| compound | symmetry | case | theory | remark | energy of formation [eV] |
|---|---|---|---|---|---|
| Mo₃VS₃Te₅ | No. 1 | neutral interstitial sulfur, 24-atom host supercell, chemical potentials taken from the elemental phases | r2SCAN | doubtful: it includes the strain energy of another functional's geometry | 0.8 |
| In6NP4As | P3m1 | neutral In-on-P antisite (site 4 of 4), 36-atom cell, from the pure elements | vdW-DF3-opt1 | - | 2.3 |
| TiTa₅W₆ | No. 12 | neutral oxygen interstitial, 24-atom host supercell, chemical potentials taken from the elemental phases | r2SCAN | - | -2.8 |
| In₆GaP₄As₃ | No. 8 | neutral lithium interstitial, 28-atom host supercell, chemical potentials taken from the elemental phases | r2SCAN | - | 0.1 |
| Zr4PdAg | P4/mmm | neutral Zr vacancy (12-fold site), 24-atom cell, from the pure elements | MS-B86bl | doubtful: it includes the strain energy of another functional's geometry | 3.1 |
| BaYSe2F | P4/mmm | neutral O interstitial, 30-atom cell, from the pure elements | LDA | doubtful: it includes the strain energy of another functional's geometry | -2.0 |
| Mg₂YAg | No. 63 | neutral yttrium antisite on the magnesium site, 32-atom host supercell, chemical potentials taken from the elemental phases | HSE06 | doubtful: it includes the strain energy of another functional's geometry | 0.7 |
| Rb₃KZn₂Ge₂ | No. 6 | neutral vacant germanium site (site 2 of 2), 32-atom host supercell, chemical potentials taken from the elemental phases | vdW-DF2 | doubtful: it includes the strain energy of another functional's geometry | 1.8 |
| In₅S₈ | No. 119 | neutral interstitial sulfur, S-rich limit, 26-atom supercell | optB88-vdW | doubtful: it includes the strain energy of another functional's geometry | -0.8 |
| CuInAl4O8 | F-43m | neutral F interstitial, 28-atom cell, from the pure elements | HSE06 | doubtful: it includes the strain energy of another functional's geometry | -0.4 |
| Sr2IrNi | R3m | neutral Sr interstitial, 28-atom cell, from the pure elements | r2SCAN+rVV10 | doubtful: it includes the strain energy of another functional's geometry | 1.8 |
| Co₂In₃ | No. 164 | neutral vacant indium site (11-fold site), In-rich limit, 30-atom supercell | PBEsol | - | 2.1 |
| Mo2Ir3Rh3 | P-6m2 | neutral Mo vacancy (site 2 of 2), 24-atom cell, from the pure elements | PET-OMAD-S (machine-learned potential) | - | 2.6 |
| Ba₂GaTe₄ | No. 11 | neutral hydrogen interstitial, 28-atom host supercell, chemical potentials taken from the elemental phases | PBEsol | doubtful | 1.1 |
| La₃Y₂Sn₃ | No. 193 | neutral yttrium antisite on the tin site, 32-atom host supercell, chemical potentials taken from the elemental phases | PBEsol | - | 2.6 |
| BaMg₇Al₅ | No. 8 | neutral vacant magnesium site (next to 6 Al, 1 Ba and 7 Mg), 26-atom host supercell, chemical potentials taken from the elemental phases | MS0 | doubtful: it includes the strain energy of another functional's geometry | 1.0 |
| TaPd₆Bi | No. 123 | neutral vacant palladium site (next to 8 Pd and 4 Ta), 32-atom host supercell, chemical potentials taken from the elemental phases | PBEsol | - | 2.1 |
| Zr₃PdNi₃As₄ | No. 6 | neutral palladium antisite on the nickel site (11-fold site), 33-atom host supercell, chemical potentials taken from the elemental phases | r2SCAN | - | -0.1 |
| TaNbC₂ | No. 160 | neutral vacant carbon site (site 1 of 2), 28-atom host supercell, chemical potentials taken from the elemental phases | PBEsol | - | 1.7 |
| HfZr₂TaN₄ | No. 156 | neutral vacant zirconium site (site 1 of 2), 32-atom host supercell, chemical potentials taken from the elemental phases | HSE06 | doubtful: it includes the strain energy of another functional's geometry | 2.7 |
| InYAl2N4 | P3m1 | neutral In interstitial, under +3% of biaxial strain in the (0001) plane (on the ordered crystal's own axes), 32-atom cell, from the pure elements | OFR2 | doubtful: it includes the strain energy of another functional's geometry | 4.0 |
| Ru₃NiAl₆ | No. 38 | neutral vacant aluminum site (site 1 of 6), 30-atom host supercell, chemical potentials taken from the elemental phases | PBEsol | - | 3.5 |
| Sc₃In₃Al₂N₈ | No. 156 | neutral oxygen interstitial, 32-atom host supercell, chemical potentials taken from the elemental phases | r2SCAN | - | 0.3 |
| TiTe₂ | No. 186 | neutral hydrogen interstitial, Te-rich limit, 24-atom supercell | revTPSS | doubtful: it includes the strain energy of another functional's geometry | 0.8 |